DFT results

compound & space group & case & lab value & method & remark & result \\
\hline
Ti$_{2}$NbC$_{3}$ & No. 164 & - & - & r²SCAN & - & magnetization M 0.0 μB/atom \\
ScCoSn & No. 62 & spin-unpolarized & - & r²SCAN & - & incompressibility 106 GPa \\
Sr2Pd3Si5 & Ibam & - & - & r²SCAN & - & magnetization M 0.0 μB/atom \\
BiSeI (bismuth selenide iodide) & No. 62 & - & - & r2SCAN+rVV10 & - & magnetization M 0.0 μB/atom \\
wurtzite lithium chloride & - & - & LiCl (Fm-3m): cohesive energy 689.66 kJ/mol (standard enthalpy of atomisation at 298 K); LiCl (cubic, Fm-3m): density 2.07 g/cm³ (298 K) & r²SCAN & - & mass density 1.72 g/cm3; formation energy with respect to competing phases -2016 meV atom⁻¹; cohesive energy 3.51 eV/atom \\
delta-TaN & Fm-3m & (211) surface & - & r²SCAN & perhaps lowered by a distortion & surface formation energy 1.4 J m-2 \\
Nb$_{5}$H$_{4}$ & No. 66 & - & - & r²SCAN & - & shear modulus of elasticity 58 GPa; E-modulus 158 GPa \\
Si$_{5}$O(PO$_{4}$)$_{6}$ (silicon oxide phosphate) & No. 148 & - & - & r2SCAN+rVV10 & - & incompressibility 89 GPa \\
BaPd$_{2}$In(110) & No. 62 & - & - & LDA & perhaps lowered by a distortion & surface formation energy 0.8 J m-2 \\
Sr$_{6}$Y$_{2}$Ga$_{4}$O$_{15}$ & No. 13 & - & - & HSE06 & - & calculated minimum vertical gap between the valence and conduction bands 5.28 eV \\
TaSe & No. 166 & start: r²SCAN & - & G0W0's levels and their symmetry (from r2SCAN, with HSE06's spin-orbit coupling) & - & energy margin of the class assignment at the G0W0 level 0.02 eV \\
MnCo$_{4}$Pb$_{6}$(010) & No. 8 & - & - & r²SCAN & perhaps lowered by a distortion & surface formation energy 0.4 J m-2 \\